DFT results

Q: What does r²SCAN shifted to the HSE06 gap give for CaMn2AsN [Cmcm]?
A: The static index of refraction (electronic only) is 3.37, the high-frequency dielectric constant is 11.4, the refractive index at 589 nm is 4.16, the long-wavelength refractive-index anisotropy is 0.358, the refractive-index anisotropy at 589 nm is 0.119 and the lowest photon energy with direct absorption coefficient α_dir ≥ 1 μm⁻¹ is 1.58 eV.